Simulation summary

fluorinated monoclinic ZrO2(-111), with 18.0 F per nm², ligand transfer F* + AlCl(CH3)2 → CH3* + AlFCl(CH3), which hands CH3 to a top Zr atom (originally bonded to 5 F and 3 O; already with 2 CH3 in place of as many F), 1.33 nm² cell; r2SCAN+rVV10 (remark: the starting surface has a lower form; the surface is metastable, as it has a lower form); C-Zr separation at the saddle point (bond formed in the reaction) 2.34 angstrom; Al-F separation at the saddle point (bond formed in the reaction) 1.75 angstrom; aluminum-carbon distance in the transition-state geometry, for the bond that breaks 2.76 angstrom; lower bound on the barrier's imaginary frequency along the reaction coordinate at the transition state 144 1/cm